Calculated properties

Crystal, Space group, System, Functional, Remark, Result
regular O atom near the interface of Al2O3 on As-terminated In0.5Ga0.5As(001), -, "1.0 Å into the amorphous Al2O3 from interface 1, the upper As-terminated (001) face of In0.5Ga0.5As against Al2O3, total charge +1, reaction: H in a bond of the channel → H on the interface's O", HISS + transition-state theory with a kT/h prefactor, one path at one site in one model; not checked against measurements, base-10 logarithm of the zero-point-corrected forward rate in s⁻¹ at 125 °C 2.7; base-10 logarithm of the zero-point-corrected forward rate in s⁻¹ at 400 °C 7.1; zero-point-corrected log10 of the reverse reaction rate in s⁻¹ at 125 °C 7.2; zero-point-corrected log10 of the reverse reaction rate in s⁻¹ at 400 °C 9.8
Au2 Ca1, No. 74, "averaged over orientations, single crystal with fully diffuse surfaces", PBEsol + a Boltzmann size-effect model, not checked against measurements; its bulk resistivity comes from a calculation that missed its lab check, 295 K resistivity of a 5 nm-thick film 27.0 micro-ohm cm; 295 K resistivity of a 10 nm-thick film 19.5 micro-ohm cm; 295 K resistivity of a 20 nm-thick film 15.4 micro-ohm cm; 295 K resistivity of a 50 nm-thick film 12.9 micro-ohm cm
GaSb (gallium antimonide), No. 216, "Be substituting for Ga at the Ga core of a 30° Shockley partial, Burgers vector 1/6⟨112⟩, line along ⟨110⟩, glide plane (111), core structure: glide set, with its core atoms paired along the line, one defect per 17.3 Å of line", HSE06 on r2SCAN geometries, "the same calculation in r2SCAN missed its lab check in Si; only the best place tried, as it's hardly bound or is repelled; includes the potential of a charged line, which depends on the cell; an electronic state is unsure", "defect–dislocation interaction energy at defect charge q = -1, with attraction counted as positive -0.08 eV"
Ni in place of one N atom 4.3 Å below the TiN(100) surface, -, -, rev-vdW-DF2, this method missed its lab check on pure metals, "substitution energy (Ni taken from ferromagnetic solid Ni, N returned to gaseous NH3 minus 3/2 H2) 4.55 eV"
Ga DB backed by three N atoms near the interface of SiO2 with the polar faces of GaN, -, "0.7 Å into the GaN from interface 1, the Ga face, (0001), of GaN against SiO2, total charge 0, reaction: among the atoms of Ga-H + NH3, a step that breaks Ga-H and N-H and forms Ga-N and H-H", RPBE + transition-state theory with a kT/h prefactor, one path at one site in one model; a more direct path may be much lower; not checked against measurements, base-10 logarithm of the zero-point-corrected forward rate in s⁻¹ at 125 °C -5.4; base-10 logarithm of the zero-point-corrected forward rate in s⁻¹ at 400 °C 2.3; zero-point-corrected log10 of the reverse reaction rate in s⁻¹ at 125 °C 7.9; zero-point-corrected log10 of the reverse reaction rate in s⁻¹ at 400 °C 10.2
β-silicon nitride, No. 176, "V(N)-H(i) complex, on the N site with 3 Si neighbours at a mean 1.73 Å, net spin 1 μB at charge +1 and 0 μB at charge 0, in a metastable form at charge +1", r²SCAN, one charge is never the lowest (negative U); such values missed their lab check, "ħω_eff, charge state q = +1, along the +1/0 configuration coordinate 33 meV; Franck–Condon energy E_FC in final charge state 0, from the ground-state geometry of initial charge state +1 1.64 eV; electron–phonon coupling strength (Huang–Rhys factor) in charge state 0, from the geometry of charge state +1 33; ħω_eff, charge state q = 0, along the +1/0 configuration coordinate 46 meV; emission bandwidth at 0 K for electron capture by a center of charge +1 0.66 eV"
4H-silicon carbide, -, "vanadium-for-Si substitution next to a Si vacancy, in its lowest form at each charge", HSE, the spin is unsure; not checked against measurements, "defect relaxation volume in charge state -1 at E_F = E_VBM 4.4 Å^3; Ω_rel for q = -1 with E_F at the conduction-band minimum 4.1 Å^3; formation energy shift per percent of tensile biaxial (001) strain, q = -1, at E_F = E_V -86 meV/%; strain derivative of the defect formation energy for uniaxial stress along [100] (tensile strain positive), charge state -1, E_F at the VBM, minimum over defect orientations -63 meV/%; max. dE_f/dε over orientations (uniaxial stress ∥ [100], tensile ε > 0, q = -1, E_F = E_VBM) -20 meV/%"
ferroelectric orthorhombic hafnium oxide, -, "Al(Hf)-H(i) complex, charge +1, spin 1/2, about C1 symmetry, nucleus: O with 2 Hf at 2.04 to 2.13 Å and 1 O at 2.29 Å, with the most spin", HSE, "a lower, rearranged state exists; the electron may be partly the host's own", a_iso(¹⁷O) -44.3 MHz; electron–nuclear dipolar coupling constant T for ¹⁷O (A∥ = A_iso + 2T) -99.3 MHz; eQV_zz/h at the ¹⁷O nucleus -10.7 MHz; asymmetry parameter η 0.27; integrated spin magnetization in the atom's Voronoi volume 0.629 electrons; N_s↑ − N_s↓ in the atom's PAW sphere 0.010 electrons
reaction Ni(CH2CHCH2)(Cp)* → Ni(Cp)* + CH2CHCH2* on Ni-terminated δ-Ni2Si(100) (axes b < a < c) precovered with 1.9 CH2CHCH2 per nm², -, 1.05 nm² cell, optB88-vdW//rev-vdW-DF2, "the same calculation in rev-vdW-DF2 missed its lab check on clean surfaces' barriers; the layer rearranges into a higher form than its reference, and a lower one may exist; an adsorbate's ring lies on the surface, and has nearly left its metal; no saddle was found on the path", energy of the highest point on the proposed path relative to the adsorbed reactant 0.52 eV
"SiHBr3(ads) → SiBr3(ads) + H(ads) on HfSi(210) (Si termination, b < c < a setting)", -, -, rev-vdW-DF2, not checked against measurements, ΔE_r (each adsorbed species calculated separately) -0.41 eV
amorphous ternary oxide containing gallium and zinc in a mole ratio of 1 to 2, -, "Zn atom (bonded to 4 O; 3.58 Å from the defect) at an O vacancy (charge +2; the missing O was bonded to 2 Ga and 1 Zn; nearest metals Zn at 2.8 Å, Ga at 2.9 Å, Ga at 3.0 Å, Zn at 3.0 Å and Ga at 3.3 Å)", HSE06 on r2SCAN geometries, such values missed their lab check; a learned potential made the glass; includes a lasting rearrangement of the glass, C_Q (e²qQ/h) of ⁶⁷Zn 30.1 MHz
amorphous In-Zn oxide (In:Zn = 1:2), -, "O atom (bonded to 2 In and 2 Zn; to 2 In and 3 Zn without the defect; 3.30 Å from the defect) at an O vacancy (charge 0; the missing O was bonded to 1 In and 3 Zn; nearest metals Zn at 1.7 Å, In at 2.4 Å, Zn at 2.4 Å, Zn at 2.7 Å and Zn at 3.0 Å)", LAK on r2SCAN geometries, such values missed their lab check; a learned potential made the glass, ¹⁷O quadrupole coupling constant (C_Q) 1.73 MHz
"aqueous H2O2/NH3 oxidation of the Si-H bond, with Si(SiH3)F2-H as a cluster model of silicon", -, "3 further explicit waters, etchant at 1 mol/L, its parts already together, multistep oxidation", r2SCAN-D4/SMD//B3LYP-D4, this method missed its lab check, "Gibbs free energy of the reactant complex relative to the separated reactants at 25 °C 23.6 kJ/mol; free energy of TS1 (Si–O formation with H transfer) relative to the isolated reactants at 25 °C 24.0 kJ/mol; ΔG of the adduct intermediate with respect to the separate reactants at 25 °C -18.7 kJ/mol; Gibbs energy at 25 °C of the second activated complex (formation of H–O, scission of Si–H and O–O, transfer of hydrogen) taking the separated reactants as zero -3.9 kJ/mol; relative Gibbs energy of the post-reaction complex (25 °C, separated reactants as zero) -471.0 kJ/mol"
gaseous TeO2, -, name: tellurium dioxide, G0W0@ωB97X-D3(BJ)//ωB97X-D3(BJ), not checked against measurements, "binding energy of occupied level 8, counted from the highest, with levels of like energy grouped 30.1 eV"
Pt on Ru's site in amorphous Ru50Ti50, -, mean over sites, PBEsol on r2SCAN geometries, the same calculation in r2SCAN missed its lab check; a learned potential made the glass; sites were chosen for an easy hop of the host's atom, "vacancy-assisted diffusion activation energy measured from the Ru self-diffusion value (difference of migration barriers, less the binding to the vacancy) -0.30 eV"
"rupture of the Si–O linkage of Si(CH2Cl)(CH3)2–OSiH3 by aqueous H3PO4, as a cluster model of a silylated oxide or low-k film", -, "3 further explicit waters, etchant at 1 mol/L, direct path with no adduct", LC-ωPBE-D3(BJ)/SMD//B3LYP-D4, this method missed its lab check, Gibbs free energy of activation ΔG‡ at 25 °C for the greatest climb from the reactants or any previously reached minimum 102.9 kJ/mol; lg(k/s⁻¹) per bond from Eyring theory at 25 °C and c(etchant) = 1 mol/L -5.2
gaseous AlH(PH3), -, name: hydrido(phosphine)aluminium, binary-encounter-Bethe (BEB) theory on G0W0 levels//ωB97X-D3(BJ), not checked against measurements, electron energy E_max at peak ionization cross section 49 eV
amorphous In-Ga oxide (In:Ga = 3:1), -, "O atom (bonded to 1 In and 2 Ga; 2.56 Å from the defect) at an O vacancy (charge 0; the missing O was bonded to 2 In and 2 Ga; nearest metals Ga at 1.7 Å, In at 2.3 Å, Ga at 2.4 Å, In at 2.5 Å and Ga at 3.5 Å)", r²SCAN, not checked against measurements; a learned potential made the glass; the structure isn't a minimum in HSE06; it may ionize in a larger cell; with the core hole its sign may differ, initial-state chemical shift of the O 1s binding energy from its mean in the defect-free film 0.51 eV; change in the atom's initial-state O 1s binding energy on introducing the defect 0.36 eV
"substrate-free Hf0.5Zr0.5O2 film with a thickness of 2 cation layers, cut parallel to the (010) plane of the polar Pca21 crystal", -, "polar axis c, Hf and Zr in alternate planes, with 2 H2O taken up on each face per 27 Å² cell", HSE06 on r2SCAN+rVV10 geometries, the same calculation in r2SCAN+rVV10 missed its lab check, "surface formation energy (mean of both faces, relative to the crystal and free H2O at 0 K) -0.06 J/m2"
aqueous species Hf(HPO4)(H2PO4)(OH)3(H2O)²⁻, -, "distorted octahedral, singlet, ligand bound by 2 phosphoryl O, protonated at phosphoryl O ×3; ligand, in any protonation state: phosphate", ωB97M-V/SMD//B3LYP-D4 with no outer waters, -, IAO charge on Hf 1.70 e; sum of IAO partial charges over the atoms of the H2PO4 ligand -0.92 e; sum of IAO partial charges over the atoms of the HPO4 ligand -1.41 e; mean IAO charge of the hydroxo ligands -0.48 e; IAO charge on the water ligand 0.08 e; maximum hydrogen IAO charge 0.422 e
Si4O5N2/Si(001) interface, -, N atom (bonded to 3 Si at 1.70 to 1.77 Å; 2.5 Å from the defect's centre; 0.4 Å into the amorphous Si4O5N2 from the interface) at an O vacancy with added NH (charge 0; 0.2 Å into the amorphous Si4O5N2 from the interface) in a stack, HSE, one small model of the interface, N IAO charge (ground state) -1.14 e
perovskite (CaTiO3)_8 containing 4 Ca-site Sr and 4 Ti-site Zr, -, "one quasi-random cell, stress-free", DFT-LDA, not checked against measurements; the perovskite cell's tilts and polarity may come from its cation order, relative energy ΔE referenced to 0.5 perovskite CaTiO3 and 0.5 perovskite SrZrO3 130.7 meV per formula unit
rhombohedral lanthanum aluminate, No. 167, "Sr(La)-Sr(La) complex, in its lowest form at each charge", r²SCAN, the pair may not be bound; one charge would lose its carrier to a band; not checked against measurements, (2-/0) charge transition level above the VBM -0.43 eV
"amorphous SiO2 of ordinary density, built by bond switching", -, "reaction Si-O + HCl → Si-Cl + H-O of one molecule with one Si-O bond, at one 1.64 Å bond picked for a low transition state, with the attacked Si bonded to 4 O, and the leaving O to 2 Si at an angle of 113° to the bond", transition-state theory on r2SCAN+rVV10, "not checked against measurements; the glass is a bond-switching model; rough, as the saddle's unstable mode wasn't resolved; no tunnelling or back reaction", "log10 of the pre-exponential factor in s⁻¹ at 900 °C, including the zero-point contribution 11.9"
Ru (ruthenium), No. 194, "indium atoms randomly occupying ruthenium lattice sites, 3.1 per 100 lattice sites", r2SCAN on PBEsol geometries, -, Fermi-level DOS per atom 0.79 states/(eV atom)
"In-Ga-Zn oxide (amorphous, 5:1:3 metal atomic ratio)", -, "O atom (bonded to 3 In and 1 Ga; to 2 In and 1 Ga without the defect; 2.84 Å from the defect) at interstitial H (charge -1; as H on metal; nearest metals Zn at 1.7 Å, In at 1.9 Å, In at 2.7 Å, In at 3.3 Å and Ga at 3.3 Å)", HSE06 on r2SCAN geometries, such values missed their lab check; a learned potential made the glass; usually not the lowest form at this charge, ¹⁷O quadrupole coupling constant (C_Q) 4.37 MHz
tetragonal (P42/nmc) phase of Hf0.5Zr0.5O2 with cation-site Y on 3.12% of cation sites and anion-site F on 1.56% of anion sites, -, "stress-free, one quasi-random Zr16Hf15YO63F cell", HSE06 on r2SCAN+rVV10 geometries, not checked against measurements, calculated E_g (counting any defect levels) 5.92 eV
W2C, P-31m, "Cl trapped at a vacancy of C, the lowest of the inequivalent C sites, Cl next to 6 W and 7 C, including the vacancy's formation, Cl taken from HCl with release of H2, removed C referred to the pure element", r²SCAN, not checked against measurements, dissolution energy neglecting zero-point vibrations 5.36 eV; zero-point-corrected energy of solution ΔE_sol 5.36 eV
CH2 adsorbed on Mo(110) already carrying 1.8 CH2CHCHCH2 adsorbates per square nanometre, -, 1.12 nm² cell, r2SCAN+rVV10//rev-vdW-DF2, the same calculation in rev-vdW-DF2 missed its lab check on clean surfaces; the layer has a lower arrangement that the search missed, formation energy relative to CH4(g) and H2(g) 0.19 eV; shift in adsorption energy vs. the clean surface (positive if weaker) 0.00 eV
α-MoO3(010) (initially bare) at a coverage of 10.8 HF/nm², -, "reaction HF(g) → HF(surface, split or whole), 1.29 nm² cell", RPA@PBEsol//r2SCAN+rVV10, "not checked against measurements; a rebuilt layer, which a real surface needn't reach; the slab may be too thin", mean ΔE_rxn from zero up to this coverage -0.34 eV
"polar orthorhombic (Pca21) HfO2 with La on 12.5% of the cation sites and compensating vacancies on 3.12% of the O sites, with the dopants filling adjacent cation planes in turn, normal to the polar phase's a axis", -, "stress-free, Hf28La4O62 cell, uniform polarization reversal with oxygen crossing the cation planes, through Pbcm", r2SCAN+rVV10, not checked against measurements; includes an atom's hop to another site, activation barrier for ferroelectric switching 173.8 meV per formula unit; E_reversed − E_initial (dopants fixed in place) 0.0 meV per formula unit; P_s along c (ΔP/2) 62.1 μC/cm2
tetragonal rutile tin dioxide, -, "Tc(Sn) center, charge 0, spin 3/2, about D2h symmetry, nucleus: Tc with 6 O at 2.02 to 2.03 Å, part of the defect and with the most spin", HSE, -, integrated spin magnetization in the atom's Voronoi volume 2.450 electrons; N_s↑ − N_s↓ in the atom's PAW sphere 0.011 electrons; N_p↑ − N_p↓ in the atom's PAW sphere 0.007 electrons; atomic d spin population ρ_d (PAW sphere) 2.326 electrons; f-electron spin density integrated over the atomic PAW sphere 0.002 electrons